Simulation summary

We ran r2SCAN on rhombohedral Gd3ScO6 (gadolinium scandium oxide) (R-3) and found that its maximum magnetic moment on an individual atom is 6.84 μB, its saturation magnetization is 0.00 T and its energy of the lowest non-ferromagnetic order relative to the ferromagnetic state is -4 meV per magnetic atom.
We ran HSE06 on orthorhombic InAl2N3 (indium aluminum nitride) (Cmc2_1) and found that its mean atomic volume is 12 Å³/atom.
When cubic perovskite SrNbO3 is calculated with r2SCAN, the minimum plasma energy over polarizations is 4.81 eV, the intermediate-to-maximum principal plasma frequency ratio is 1, the flat-surface solar absorptance is 34 %, the visible light transmittance of a film 10 nm thick is 97 %, the −ε1/ε2 at 633 nm is 5.24 and the optical reflectivity at a wavelength of 633 nm is 83 %.
We ran r2SCAN on orthorhombic intermetallic RuZn5 (Immm) and found that its shear modulus is 68 GPa and its modulus of elasticity is 175 GPa.
We ran HSE06 on orthorhombic CsTlHg2Se4 (cesium thallium mercury selenide) (I222) and found that its highest Γ-point phonon frequency without LO–TO splitting (HSE06) is 247 cm⁻¹, its Raman scattering efficiency of the strongest peak in the 150–450 cm⁻¹ range (HSE06) is 3006.6 10⁻⁹ per cm and steradian, its total Raman scattering efficiency in the 150–450 cm⁻¹ range (HSE06, LO modes excluded) is 5277.1 10⁻⁹ per cm and steradian, its HSE06 peak area of the strongest Raman mode in the 150–450 cm⁻¹ region, normalized to the area of the entire spectrum is 40 % and its Raman shift of the strongest line from 150 to 450 cm⁻¹ calculated with HSE06 is 158 cm⁻¹.
When CaHfF6 (Fm-3m) is calculated with HSE06, the theoretical E_gap is 9.5 eV.
We ran HSE06 on monoclinic Sr3CaTi4O12 (strontium calcium titanium oxide) (Pm) and found that its density is 4.87 g cm⁻³ and its energy relative to competing phases is 9 meV atom⁻¹.
We ran HSE06 on monoclinic Rb3 S3 Si1 (C2/m) and found that its formation energy per atom is -1.2 eV/atom.
When tetragonal VMo2O6 (vanadium molybdenum oxide) (P4_2/mnm) is calculated with r2SCAN+U+rVV10, the maximum magnetic moment on an individual atom is 1.13 μB, the saturation magnetization is 0.59 T, the magnitude of the spin polarization at the Fermi level is 100 % and the energy of the lowest non-ferromagnetic order relative to the ferromagnetic state is 17 meV per magnetic atom.
We ran r2SCAN on a (10-14)-oriented surface of rhombohedral Sc3Zr2N4 (scandium zirconium nitride) (R-3m) and found that its surface energy is 1.9 J m-2.
We ran GW (G0W0@r2SCAN) on orthorhombic Al4 C1 N2 O1 (Pmn2_1) and found that its theoretical E_gap is 5.2 eV.
When trigonal K2PdC2 (potassium palladium carbide) (P-3m1) is calculated with r2SCAN, the density is 2.91 g cm⁻³, the energy relative to competing phases is -25 meV atom⁻¹ and the atomization energy per atom is 4.27 eV/atom.
When monoclinic Zr2Mo2C3 (zirconium molybdenum carbide) (C2/m) is calculated with r2SCAN, the intermediate-to-maximum principal plasma frequency ratio is 0.90, the flat-surface solar absorptance is 47 %, the visible light transmittance of a film 200 nm thick is 0.00 %, the −ε1/ε2 at 555 nm is 0.00, the optical reflectivity at a wavelength of 555 nm is 52 % and the polarization contrast in reflectance at 555 nm is 10 points.
When monoclinic CuTaO3 (copper tantalum oxide) (C2/m) (temperature: 300) is calculated with Boltzmann equation in PET-MAD, on a structure that the potential relaxed and DFT didn't, the average lattice thermal conductivity at 300 K from the Boltzmann transport equation with a machine-learned potential is 2.81 W m-1 K-1, the κph at 300 K along the most thermally conductive direction, from the BTE using a machine learning potential (MLP) is 4.51 W m-1 K-1, the κL along the lowest-κ direction at 300 K (MLIP, BTE) is 1.45 W m-1 K-1, the κL anisotropy (max/min) at 300 K from the phonon BTE with an ML potential is 3.12, the mean phonon thermal conductivity κph at 300 K for isotopically pure material (Boltzmann transport, machine-learned force field) is 2.81 W m-1 K-1 and the mean relative phonon linewidth at 300 K (BTE, machine-learning potential) is 3.30 %.
When spinel zinc indate(100) (Fd-3m) is calculated with r2SCAN, the IP is 6.1 eV.
When CuBC4N4 (P-43m) is calculated with r2SCAN, the high-frequency relative permittivity is 3.12, the lowest zone-centre optical mode frequency is 83 cm⁻¹ and the wavenumber of the highest vibrational mode at the Brillouin zone center with TO–LO splitting is 2315 cm⁻¹.
We ran r2SCAN+rVV10 on tetragonal Ag1 In3 P2 Te2 (P-4m2) and found that its formation energy per atom is -0.3 eV/atom.
Measurements on ZnSnP2 (I-42d) find an electronic permittivity of 8.08 (chalcopyrite, 300 K). We ran r2SCAN+rVV10 with independent particles and HSE06's gap on chalcopyrite zinc tin diphosphide (I-42d) (gap: HSE06, wavelength: 589, thickness: 500) and found that its polarization-dependent absorption edge shift is 0.01 eV, its abs. coeff. (589 nm) is 3.57 per μm, its photovoltaic efficiency limit for an absorber thickness of 500 nm is 26.2 % and its high-frequency dielectric constant ε∞ in the independent-particle approximation is 9.90.
We ran r2SCAN, from the Fermi surface on Ti4GaC3 MAX phase and found that its mean plasma energy ħω_p is 3.13 eV.
When orthorhombic intermetallic Pt7Cu5 (Pmm2) is calculated with Meep, on r2SCAN+rVV10, the wire-grid polarizer extinction ratio at 365 nm is 24.1 dB and the wire-grid polarizer transmittance at 365 nm is 67 %.
We ran r2SCAN on rhombohedral intermetallic Sc4Zn3Ga(11-20) (R-3m) and found that its surface energy is 1.4 J m-2.
When monoclinic CaBi4O9 (calcium bismuth oxide) (P2/c) is calculated with AMSET without the carriers' screening of phonons (r2SCAN's bands fitted to HSE06's, with spin-orbit coupling), the electron mobility at 900 K (AMSET) is 1 cm²/(V s), the (S²σ)_max (n-type, T = 900 K, AMSET) is 1.8 μW/(cm K²), the AMSET thermopower at n = 10¹⁹ cm⁻³ and T = 900 K is -486 μV K⁻¹, the maximum figure of merit zT under electron doping at 900 K using an assumed lattice thermal conductivity is 0.15, the AMSET electron mobility along the second-best axis at 900 K is 1 cm²/(V s) and the 1/τ_POP (electrons, pure crystal, 900 K) is 751.9 per ps.
We ran r2SCAN on tetragonal Ba4Mo3O10 (barium molybdenum oxide) (I4/mmm) and found that its formation energy per atom is -2.7 eV/atom.
When hexagonal Hf2InN (hafnium indium nitride) (P6_3/mmc) is calculated with r2SCAN, the MFP below which phonons contribute 50% of κ_lat at 300 K (r²SCAN, BTE) is 40.3 nm and the r2SCAN BTE 4ph share of heat-carrying phonon scattering at T = 300 K is 13.1 %.